Calculated properties

SG4 run on monoclinic Nb4Ru5Ni intermetallic (C2/m), (100) surface, thickness t = 13.4 Å (remark: doubtful: it includes the strain energy of another functional's geometry) finished: γ_surf = 3.03 J/m^2
DFT-LDA run on tetragonal NbPd2Al3 intermetallic (P4/mmm), (101) surface, thickness t = 8.5 Å finished: density of states N(E) averaged over approximately E_F ± 0.2 eV = 0.516 states/eV per atom
PET-OMat-S (machine-learned potential) run on cubic Mg2NiAg intermetallic (Fm-3m) finished: shear modulus (VRH average) = 27.85 GPa, E_VRH = 74.33 GPa, elastic stiffness coefficient c11 = 89.44 GPa, elastic stiffness coefficient c12 = 67.59 GPa, elastic stiffness coefficient c44 = 51.08 GPa, Voigt-Reuss-Hill Poisson ratio ν_VRH = 0.335
HSE run on PbSnSe2 (P4/nmm), Cl substituting for Se (next to 1 Pb and 5 Sn), 12.5% Cl finished: theoretical E_gap (HOMO-LUMO) = 0.000 eV